DFT results

half-Heusler TaFeSb in F-43m; DFT (PBE); volume 17.6 Å³ per atom